Within r2SCAN, polar orthorhombic (Pca21) Hf0.5Zr0.5O2 with Ce on 6.25% of the cation sites ((111) film at -1% biaxial strain, one quasi-random Hf15Zr15Ce2O64 cell, uniform polarization reversal through the tetragonal structure) (remark: not checked against measurements) is found to have a polarization reversal barrier of 52.5 meV per formula unit, an E_reversed − E_initial (dopants fixed in place) of 6.2 meV per formula unit and a half of the polarisation reversal 2P_s along the c-axis of 51.6 μC cm⁻².
the polar o-phase of HfO₂ (Pca2₁) ((001) film at -2% in-plane biaxial strain, single-domain switching, cross-plane oxygen motion through Pbcm) was studied in r²SCAN+rVV10 (remark: not checked against measurements), where its polarization reversal barrier equals 164.6 meV per formula unit and its half of the polarisation reversal 2P_s along the c-axis equals 66.7 μC cm⁻².
wurtzite-structure AlN with 33.3% of its cation sites occupied by Lu ((0001) film with εxx = εyy = +3% in the film plane, one Al₃₂Lu₁₆N₄₈ SQS supercell, all dipoles reversed together via the layered hexagonal structure) was studied in PBEsol (remark: not checked against measurements), where its polarization reversal barrier equals 121.9 meV per formula unit, its E_reversed − E_initial (dopants fixed in place) equals 1.4 meV per formula unit and its half of the polarisation reversal 2P_s along the c-axis equals 87.4 μC cm⁻².
Within r2SCAN, Pca2₁ Hf₀.₅Zr₀.₅O₂ with 6.25% Y on cation sites, compensated by vacancies on 1.56% of O sites (uniform cation-plane-crossing switching path through Pbcm (oxygen crosses), (001) film, ε_biax = 0%, one quasirandom Hf₁₅Zr₁₅Y₂O₆₃ cell) (remark: not checked against measurements) is found to have a polarization reversal barrier of 161.3 meV per formula unit, an E_reversed − E_initial (dopants fixed in place) of 3.6 meV per formula unit and a half of the polarisation reversal 2P_s along the c-axis of 67.9 μC cm⁻².
Ti-doped polar orthorhombic ZrO₂ (Pca2₁) with Ti on 6.25% of cation sites (uniform cation-plane-crossing switching path through Pbcm (oxygen crosses), (111) film, ε_biax = -1%, one quasirandom Zr₃₀Ti₂O₆₄ cell) was studied in HSE06 on r²SCAN+rVV10 geometries (remark: not checked against measurements), where its polarization reversal barrier equals 141.9 meV per formula unit.
Pca2₁ HfO₂ with 6.25% Mg on cation sites, compensated by vacancies on 3.12% of O sites (zero external stress, single Hf₃₀Mg₂O₆₂ SQS cell, concerted ferroelectric switching via tetragonal geometry) was studied in PBEsol (remark: not checked against measurements; the tetragonal structure is distorted), where its polarization reversal barrier equals 44.9 meV per formula unit, its E_reversed − E_initial (dopants fixed in place) equals 2.5 meV per formula unit and its half of the polarisation reversal 2P_s along the c-axis equals 47.0 μC cm⁻².
Within PBEsol, HfO₂ in the polar orthorhombic Pca2_1 structure with Y replacing 6.25% and Ti replacing 3.12% of the cations, charge-balanced by vacancies on 1.56% of the O sites (0 GPa, one Hf₂₉Y₂TiO₆₃ quasirandom supercell, lowest of the unconstrained ferroelectric switching paths found, 32 formula units) (remark: not checked against measurements) is found to have a polarization reversal barrier of 33.7 meV per formula unit.
polar o-ZrO₂ co-doped on the cation sublattice with In (12.5%) and Nb (12.5%) (zero external stress, single Zr₂₄In₄Nb₄O₆₄ SQS cell, concerted ferroelectric switching via tetragonal geometry) was studied in r²SCAN+rVV10 (remark: not checked against measurements), where its polarization reversal barrier equals 35.9 meV per formula unit, its E_reversed − E_initial (dopants fixed in place) equals 0.0 meV per formula unit and its half of the polarisation reversal 2P_s along the c-axis equals 52.9 μC cm⁻².